Simulation summary

Within PET-OMat-S (machine-learned potential), a V_Zr (q = 0) center (site 1 of 2) in Zr₃MoRu₂Si₃ (Cm, monoclinic) (27-atom supercell, referenced to the pure elements) is found to have a formation enthalpy of 4.47 eV.
Within N12, an Al_Ti (q = 0) center in TiW₂Al₅ (P4/mmm, tetragonal) (32-atom supercell, referenced to the pure elements) (remark: doubtful: it includes the strain energy of another functional's geometry) is found to have a formation enthalpy of 0.27 eV.
Within PBEsol, a neutral Sr vacancy in SrMg3Ag2 (P6/mmm) (36-atom cell, from the pure elements) is found to have a formation enthalpy of 2.67 eV.
Within r2SCAN+D3(BJ)+SOC, a Hᵢ (q = 0) center in HgO (C2/c, monoclinic) (36-atom host supercell, Hg-rich regime) (remark: doubtful: it includes the strain energy of another functional's geometry) is found to have a formation enthalpy of 0.19 eV.
A neutral Sb-on-Al antisite in In3AlAs2Sb2 (Amm2) (32-atom cell, from the pure elements) was studied in HSE06 (remark: doubtful: it includes the strain energy of another functional's geometry), where its formation enthalpy equals 1.67 eV.
Within HSE06, a V_Sb (q = 0) center in Zr₆BiSb (Pm3̄, cubic) (32-atom supercell, referenced to the pure elements) (remark: doubtful: it includes the strain energy of another functional's geometry) is found to have a formation enthalpy of 4.71 eV.
A V_S (q = 0) center (site 2 of 4) in ScBiS₂ (P1, triclinic) (32-atom supercell, referenced to the pure elements) was studied in HSE06 (remark: doubtful: a reported test of magnetic order or of stability may not show what is said of it), where its formation enthalpy equals 2.22 eV.
Within LDA, a V_Y (q = 0) center (6-fold site) in Y₄GaN₃ (P6₃/mmc, hexagonal) (48-atom supercell, referenced to the pure elements) (remark: doubtful: it includes the strain energy of another functional's geometry) is found to have a formation enthalpy of 5.40 eV.
Within PBEsol, a Cdᵢ (q = 0) center in Cd₂OS (Pnma, orthorhombic) (32-atom supercell, referenced to the pure elements) is found to have a formation enthalpy of 1.74 eV.
A V_Ti (q = 0) center (site 2 of 3) in Ti₇MoC₄ (R3m, rhombohedral) (24-atom supercell, referenced to the pure elements) was studied in PET-OMAD-S (machine-learned potential), where its formation enthalpy equals 4.65 eV.
A V_Ni (q = 0) center in Ca₂MgNi₂ (P4/mbm, tetragonal) (30-atom supercell, referenced to the pure elements) was studied in r2SCAN, where its formation enthalpy equals 0.12 eV.
A Sb_In (q = 0) center in InGa₂P₂Sb (Cm, monoclinic) (36-atom supercell, referenced to the pure elements) was studied in PBEsol, where its formation enthalpy equals 1.74 eV.
Within HSE06, a V_Ni (q = 0) center (site 1 of 3) in RhNi₃Ge₄ (Pm, monoclinic) (32-atom supercell, referenced to the pure elements) (remark: doubtful: it includes the strain energy of another functional's geometry) is found to have a formation enthalpy of 1.67 eV.
A V_As (q = 0) center (site 4 of 7) in Al₆BAs₇ (R3m, rhombohedral) (56-atom supercell, referenced to the pure elements) was studied in r2SCAN, where its formation enthalpy equals 4.26 eV.
Within BEEF-vdW, a neutral Cu vacancy in Cu2HgSnSe2Te2 (Fmm2) (32-atom cell, from the pure elements) (remark: doubtful: it includes the strain energy of another functional's geometry) is found to have a formation enthalpy of 0.15 eV.
A neutral Ge-on-Hf antisite (site 2 of 2) in Hf2TiGeO8 (P2) (36-atom cell, from the pure elements) was studied in PET-OMat-S+D3(BJ) (machine-learned potential), where its formation enthalpy equals 6.12 eV.
A Te_Cr (q = 0) center (next to 2 Se and 4 Te) in Cr₅Te₆Se₂ (C2/m, monoclinic) (26-atom supercell, referenced to the pure elements) was studied in SevenNet-0 (machine-learned potential), where its formation enthalpy equals 1.68 eV.
A V_Sn (q = 0) center (next to 3 S and 3 Se) in TaSn₂S₄Se₂ (P1, triclinic) (36-atom supercell, referenced to the pure elements) was studied in r2SCAN+D3(BJ), where its formation enthalpy equals 2.54 eV.
A neutral I vacancy (site 3 of 4) in Rb2FeI4 (P21) (28-atom cell, from the pure elements) was studied in MACE-MPA-0 (machine-learned potential), where its formation enthalpy equals 2.06 eV.
Within r2SCAN, a Caᵢ (q = 0) center in CaSb (P6̄2m, hexagonal) (36-atom host supercell, Sb-rich regime) (remark: doubtful: the cell's symmetry or starting geometry may have kept it from a lower structure) is found to have a formation enthalpy of 1.26 eV.
Within LDA, a Hᵢ (q = 0) center in ordered HfSe₁.₂₅Te₀.₇₅ (Pm, monoclinic) (24-atom supercell, referenced to the pure elements) (remark: doubtful: it includes the strain energy of another functional's geometry) is found to have a formation enthalpy of 0.47 eV.
Within PBEsol, a V_Ge (q = 0) center (6-fold site) in ordered Sn₁.₅GeSi₀.₅N₄ (R3m, rhombohedral) (56-atom supercell, referenced to the pure elements) is found to have a formation enthalpy of 5.88 eV.
Within HSE06, a Li_Ru (q = 0) center in LiSc₂RuO₆ (P2₁/c, monoclinic) (40-atom supercell, referenced to the pure elements) (remark: not the ground state; doubtful: it includes the strain energy of another functional's geometry) is found to have a formation enthalpy of 6.41 eV.
A V_Ni (q = 0) center (site 1 of 2) in Ni₂GaGeO₆ (R3, rhombohedral) (40-atom supercell, referenced to the pure elements) was studied in OFR2 (remark: doubtful: it includes the strain energy of another functional's geometry), where its formation enthalpy equals 2.19 eV.
A neutral Sn vacancy (3-fold site) in Sn2Ge2STe3 (R3m) (32-atom cell, from the pure elements) was studied in PBEsol (remark: doubtful), where its formation enthalpy equals 0.67 eV.
A V_Sn (q = 0) center in SnGe₅ (P3̄m1, trigonal) (36-atom host supercell, Ge-rich regime) was studied in PET-MAD-S 1.6 (machine-learned potential), where its formation enthalpy equals 0.13 eV.
A V_W (q = 0) center (site 1 of 2) in NbW₂MoS₈ (Pmm2, orthorhombic) (24-atom supercell, referenced to the pure elements) was studied in r2SCAN+rVV10 (remark: doubtful: it includes the strain energy of another functional's geometry), where its formation enthalpy equals 6.53 eV.
Within SCAN, a La_Rh (q = 0) center in La₄Rh (I4₁/amd, tetragonal) (30-atom host supercell, Rh-rich regime) (remark: doubtful: it includes the strain energy of another functional's geometry) is found to have a formation enthalpy of 3.97 eV.
A V_Ir (q = 0) center in MgIr₂O₆ (P4₂/mnm, tetragonal) (36-atom supercell, referenced to the pure elements) was studied in PBEsol, where its formation enthalpy equals 5.42 eV.
Within SevenNet-0 (machine-learned potential), a V_Zn (q = 0) center in TiNiZnIn (F4̄3m, cubic) (32-atom supercell, referenced to the pure elements) is found to have a formation enthalpy of -0.26 eV.
A V_Y (q = 0) center (site 2 of 3) in Y₅ZrSb₆ (C2/m, monoclinic) (36-atom supercell, referenced to the pure elements) was studied in PBEsol (remark: doubtful), where its formation enthalpy equals 3.93 eV.
A V_Al (q = 0) center (site 2 of 5) in ordered W₀.₅Mo₀.₅Al₅ (P312, trigonal) (36-atom supercell, referenced to the pure elements) was studied in PBEsol, where its formation enthalpy equals 2.06 eV.